First-principles data

According to DFT (r2SCAN), an O atom (bonded to 3 In at 2.10 to 2.27 Å) in a-In-Ga-O (cation ratio In:Ga = 3:1) (defect-free, quenched sample 1) (remark: such values missed their lab check; a learned potential made the glass) has a ¹⁷O quadrupolar coupling constant C_Q of 4.91 MHz and a η (EFG) of 0.70. According to HSE06 on r²SCAN geometries, an O atom (of a hydroxyl; neighbours Zn at 2.02 Å (which has 4 O), Zn at 2.13 Å (5 O), In at 2.24 Å (6 O); H at 0.982 Å; 0.98 Å from the defect) at interstitial H (charge +1; as a hydroxyl; nearest metals Zn at 2.3 Å, In at 2.6 Å, In at 2.6 Å, Zn at 2.6 Å and In at 2.9 Å) in a-In-Zn-O (cation ratio In:Zn = 2:1) (remark: such values missed their lab check; a learned potential made the glass) has a ¹⁷O quadrupolar coupling constant C_Q of -4.45 MHz and a η (EFG) of 0.37. At the LAK on r²SCAN geometries level, an In atom (bonded to 6 O; 3.91 Å from the defect) at an O vacancy (charge 0; the missing O was bonded to 1 In, 1 Ga and 1 Zn; nearest metals Ga at 1.5 Å, In at 1.9 Å, Zn at 2.5 Å, Ga at 3.4 Å and Zn at 3.5 Å) in a-InGaZnO (In:Ga:Zn = 2:1:1) (remark: such values missed their lab check, which had only other elements; a learned potential made the glass) shows a nuclear quadrupole interaction constant C_Q(¹¹⁵In) of 226 MHz. At the r²SCAN-D4//ωB97X-D3(BJ) level, the gas-phase ion-pair formation e⁻ + HfCl4(NCMe) → HfCl4⁻ + MeCN⁺ + e⁻ (NCMe: acetonitrile) (remark: not checked against measurements) shows a 0 K thermochemical threshold energy of 11.28 eV. At the DFT (r2SCAN) level, PdTeI (P42/mmc) (r2SCAN structure) (remark: without dispersion, so weakly bound layers or chains may lie too far apart) shows an a-axis ρ₀λ figure of merit in the constant-mean-free-path approximation of 198 ×10⁻¹⁶ Ω m², a ρ₀λ product along c (constant mean free path approximation) of 10.2 ×10⁻¹⁶ Ω m² and a resistivity times electron mean free path (same λ for all states, from the directional mean of the conductivity) of 27.6 ×10⁻¹⁶ Ω m². At the DFT (r2SCAN) level, a vacancy on the indium sublattice in cubic indium oxide (on the In site with 6 O neighbours at a mean 2.19 Å, net spin 2 μB at charge +1 and 1 μB at charge 0) (remark: the same atoms are lower as another defect) shows a configuration coordinate displacement ΔQ for the +1/0 transition of 1.19 amu^½ Å and a maximum atomic displacement between charge states +1 and 0 of 0.05 angstrom. At the ωB97M-V//ωB97X-D3(BJ) level, the polar dissociation of an isolated POBr molecule to PBr⁺ and O⁻ by electron impact (remark: not checked against measurements) shows a 0 K thermochemical threshold energy of 13.93 eV. According to hybrid DFT (HSE06), an aluminum dopant on a silicon site paired with the hydrogen interstitial in β-silicon nitride (in its lowest form at each charge) (remark: the pair may not be bound; not checked against measurements) has a formation energy change ΔE_form at the VBM for defect charge -2 and a -1.5% hydrostatic change in cell volume of 217 meV, a formation energy change ΔE_form at the VBM for defect charge -2 and a +1.5% hydrostatic change in cell volume of -218 meV, a change in defect formation energy at -2% biaxial strain in the (001) plane for charge state -2, with the Fermi level at the VBM of 465 meV, a change in defect formation energy at +2% biaxial strain in the (001) plane for charge state -2, with the Fermi level at the VBM of -536 meV, a formation enthalpy change of the defect in charge state -2 with uniaxial loading along [100] to -1% strain, preferred orientation, Fermi energy at the valence-band edge of 24 meV and a formation enthalpy change of the defect in charge state -2 with uniaxial loading along [100] to +1% strain, preferred orientation, Fermi energy at the valence-band edge of -134 meV.